MgCdSe2 in P3m1; r2SCAN+rVV10 and r2SCAN; maximum TSM electromechanical coupling k²: 4.5 %; highest transverse thin-film piezoelectric coefficient e31,f: 0.37 C/m²; maximum harvesting FOM (e31,f)²/(ε_0ε_r): 1.9 GPa
rhombohedral HfMgBi2O6 in R3, No. 146; DFT (r2SCAN); maximum TSM electromechanical coupling k²: 62.3 %; highest transverse thin-film piezoelectric coefficient e31,f: 6.49 C/m²; maximum harvesting FOM (e31,f)²/(ε_0ε_r): 60.4 GPa
LaCuZnP2 in P3m1; DFT (r2SCAN); maximum TSM electromechanical coupling k²: 4.7 %; highest transverse thin-film piezoelectric coefficient e31,f: 0.70 C/m²; maximum harvesting FOM (e31,f)²/(ε_0ε_r): 2.1 GPa
tetragonal ZrMn2F8 in I-4, No. 82; r2SCAN+U and HSE06; maximum TSM electromechanical coupling k²: 2.7 %; highest transverse thin-film piezoelectric coefficient e31,f: 0.80 C/m²; maximum harvesting FOM (e31,f)²/(ε_0ε_r): 7.2 GPa
tetragonal BeSiP2 in I-42d, No. 122; DFT (r2SCAN); maximum TSM electromechanical coupling k²: 0.4 %; highest transverse thin-film piezoelectric coefficient e31,f: 0.18 C/m²; maximum harvesting FOM (e31,f)²/(ε_0ε_r): 0.4 GPa
Sr2YCu2CoO7 in Ima2; r2SCAN+U and HSE06; maximum TSM electromechanical coupling k²: 1.0 %; highest transverse thin-film piezoelectric coefficient e31,f: 0.40 C/m²; maximum harvesting FOM (e31,f)²/(ε_0ε_r): 1.1 GPa
TlIO3 in R3m; DFT (r2SCAN); maximum TSM electromechanical coupling k²: 25.8 %; highest transverse thin-film piezoelectric coefficient e31,f: 0.87 C/m²
orthorhombic ZrGeTe4 in Cmc21, No. 36; r2SCAN+rVV10 and r2SCAN; maximum TSM electromechanical coupling k²: 3.1 %; highest transverse thin-film piezoelectric coefficient e31,f: 0.19 C/m²; maximum harvesting FOM (e31,f)²/(ε_0ε_r): 0.3 GPa
BaAgB3S6 in Cc; DFT (r2SCAN); maximum TSM electromechanical coupling k²: 1.6 %; highest transverse thin-film piezoelectric coefficient e31,f: 0.22 C/m²; maximum harvesting FOM (e31,f)²/(ε_0ε_r): 0.72 GPa
tetragonal Zn2CdMgTe4 in I-42m, No. 121; r2SCAN+rVV10 and r2SCAN; maximum TSM electromechanical coupling k²: 0.1 %; highest transverse thin-film piezoelectric coefficient e31,f: 0.05 C/m²; maximum harvesting FOM (e31,f)²/(ε_0ε_r): 0 GPa
CuAl5S8 in F-43m; DFT (r2SCAN); maximum TSM electromechanical coupling k²: 0.0 %; highest transverse thin-film piezoelectric coefficient e31,f: 0.06 C/m²; maximum harvesting FOM (e31,f)²/(ε_0ε_r): 0.03 GPa
rhombohedral AlZnPS in R3m, No. 160; DFT (r2SCAN); maximum TSM electromechanical coupling k²: 0.1 %; highest transverse thin-film piezoelectric coefficient e31,f: 0.05 C/m²; maximum harvesting FOM (e31,f)²/(ε_0ε_r): 0 GPa
tetragonal WOBr4 in I4, No. 79; r2SCAN+rVV10 and r2SCAN; maximum TSM electromechanical coupling k²: 7.1 %; highest transverse thin-film piezoelectric coefficient e31,f: 0.31 C/m²; maximum harvesting FOM (e31,f)²/(ε_0ε_r): 1.1 GPa
Ga2Te3 in I41md; r2SCAN+rVV10 and r2SCAN; maximum TSM electromechanical coupling k²: 0.4 %; highest transverse thin-film piezoelectric coefficient e31,f: 0.09 C/m²; maximum harvesting FOM (e31,f)²/(ε_0ε_r): 0.1 GPa
Zn2In2S5 in P63mc; r2SCAN+rVV10 and r2SCAN; maximum TSM electromechanical coupling k²: 3.2 %; highest transverse thin-film piezoelectric coefficient e31,f: 0.27 C/m²; maximum harvesting FOM (e31,f)²/(ε_0ε_r): 0.58 GPa
tetragonal VK3O4 in I-42m, No. 121; DFT (r2SCAN); maximum TSM electromechanical coupling k²: 27.9 %; highest transverse thin-film piezoelectric coefficient e31,f: 0.61 C/m²; maximum harvesting FOM (e31,f)²/(ε_0ε_r): 6.3 GPa
BaAg2SiSe2S2 in C2; r2SCAN+rVV10 and r2SCAN; maximum TSM electromechanical coupling k²: 3.1 %; highest transverse thin-film piezoelectric coefficient e31,f: 0.29 C/m²; maximum harvesting FOM (e31,f)²/(ε_0ε_r): 0.7 GPa
monoclinic BiGeF7 in P21, No. 4; DFT (r2SCAN); maximum TSM electromechanical coupling k²: 2.1 %; highest transverse thin-film piezoelectric coefficient e31,f: 0.16 C/m²; maximum harvesting FOM (e31,f)²/(ε_0ε_r): 0.28 GPa
orthorhombic HgBaGeSe4 in Ama2, No. 40; r2SCAN+rVV10 and r2SCAN; maximum TSM electromechanical coupling k²: 2.0 %; highest transverse thin-film piezoelectric coefficient e31,f: 0.18 C/m²; maximum harvesting FOM (e31,f)²/(ε_0ε_r): 0.29 GPa
rhombohedral ordered Hg0.2Cd0.8Te in R3m, No. 160; r2SCAN+rVV10 and r2SCAN; maximum TSM electromechanical coupling k²: 0.4 %; highest transverse thin-film piezoelectric coefficient e31,f: 0.10 C/m²; maximum harvesting FOM (e31,f)²/(ε_0ε_r): 0.1 GPa
orthorhombic PNF2 in Cmc21, No. 36; r2SCAN+rVV10 and r2SCAN; maximum TSM electromechanical coupling k²: 1.2 %; highest transverse thin-film piezoelectric coefficient e31,f: 0.11 C/m²; maximum harvesting FOM (e31,f)²/(ε_0ε_r): 0.4 GPa
trigonal AlSiAsS in P3m1, No. 156; r2SCAN+rVV10 and r2SCAN; maximum TSM electromechanical coupling k²: 0.6 %; highest transverse thin-film piezoelectric coefficient e31,f: 0.06 C/m²; maximum harvesting FOM (e31,f)²/(ε_0ε_r): 0.07 GPa
orthorhombic SmCsSiS4 in P212121, No. 19; r2SCAN+rVV10 and r2SCAN; maximum TSM electromechanical coupling k²: 0.0 %; highest transverse thin-film piezoelectric coefficient e31,f: 0.04 C/m²; maximum harvesting FOM (e31,f)²/(ε_0ε_r): 0.02 GPa
BaB12H12 in P31c; DFT (r2SCAN); maximum TSM electromechanical coupling k²: 1.5 %; highest transverse thin-film piezoelectric coefficient e31,f: 0.10 C/m²; maximum harvesting FOM (e31,f)²/(ε_0ε_r): 0.27 GPa